DFT results

| compound | symmetry | system | method | remark | result |
|---|---|---|---|---|---|
| rock-salt MgO with 1 Be for Mg in 16 formula units | - | (001) film at -2% biaxial strain, space group Cm, pseudocubic axes a ≤ b, single domain at 0 K and fixed strain | r²SCAN+rVV10 with PBEsol's Born charges and ε∞ | this method missed its lab check; r2SCAN+rVV10 misses the rise in permittivity seen in real (Be,Mg)O films | minimum principal static relative permittivity 8.64; second-largest principal static dielectric constant 9.40; static dielectric constant κ along the highest-permittivity principal axis 11.9 |
| sinoite (disilicon dinitride oxide) | - | Cu_Si, charge +1, spin 2, about C1 symmetry, nucleus: Si with 1 O at 1.61 Å and 3 N at 1.70 to 1.76 Å, 3.0 Å from the atom with the most spin | PBEsol on HSE06 geometries | - | Voronoi spin population of the atom 0.004 electrons |
| wurtzite zinc oxide | P63mc, #186 | zinc-site boron | DD-RSH-CAM | a further charge may be stable; this method missed its lab check | most positive stable charge 1 e; lowest stable charge state 0.00 e |
| amorphous In-Ga-Zn oxide (In:Ga:Zn = 5:1:3) | - | Zn atom (with a share of the trapped electrons; neighbours O at 2.00, 2.05 and 2.46 Å; nearest metal Zn at 2.51 Å; 1.84 Å from the defect) at an O vacancy (charge 0; the missing O was bonded to 2 In and 2 Zn; nearest metals Zn at 1.7 Å, Zn at 1.8 Å, In at 2.4 Å, In at 2.7 Å and Zn at 2.7 Å) | HSE06 ΔSCF on r²SCAN geometries | not checked against measurements; a learned potential made the glass | ΔE_B(Zn 2p) with respect to the pristine-film Zn average 0.14 eV |
| otherwise H-covered 4H-SiC(0001) with bilayer steps | - | reaction SiCl3CH3(g) → SiCl2CH3* + Cl* (dissociative adsorption; SiCl2CH3 goes to the C atom and Cl to the Si atom) at an atom of a step's edge and the lower terrace's nearest (bare C and bare Si), 2.62 nm² cell | RPBE//r²SCAN+rVV10 | r2SCAN+rVV10 missed its lab check on barriers | activation energy from the adsorbed state 0.29 eV; E_TS relative to separated reactants 0.82 eV; reverse activation energy 1.60 eV; energetic span of the reaction path (largest rise from any state to a later one) 0.82 eV |
| amorphous In-Ga-Zn-O (In:Ga:Zn = 1:1:2) | - | O atom (neighbours Zn at 1.88 Å (which has 4 O), In at 2.13 Å (5 O), In at 2.26 Å (6 O), In at 2.48 Å (6 O)), defect-free, melt-quenched sample 2, broadened by 1 eV, energy scale aligned to the experimental peak of ZnO | LAK with a full core hole on r²SCAN geometries | such values missed their lab check; a learned potential made the glass | O K-edge absorption onset at a cross section of 0.25 Mb 531.12 eV; normalized first moment of the O K-edge XAS spectrum over 528–548 eV 538.31 eV; E_peak (O K-edge XAS, peak 1 of 4) 533.0 eV; O K-edge absorption peak energy (2nd of 4 peaks) 538.8 eV; hν at O K-edge XAS peak 3 of 4 542.0 eV; energy of the 4th of 4 peaks in the oxygen K-edge X-ray absorption spectrum 545.5 eV |
| Ir(CH3NC(CH3)NCH2)(CO)2* → Ir(CO)2* + CH3NC(CH3)NCH2* on Ir(111) | - | - | RPBE//rev-vdW-DF2 | this method puts whole depositions too far uphill | Δ_rE for separately adsorbed species -0.58 eV |
| RuCp2 adsorbed on bare θ-TaN(0001), ending in Ta | - | 1.12 intact molecules per nm² | r²SCAN+rVV10 | this method missed its lab check; the program warned about an electronic state; partly dissociated, with a bond stretched by over 18%; the surface is metastable, as it has a lower form | adsorption energy E_ads (negative = exothermic) -4.54 eV |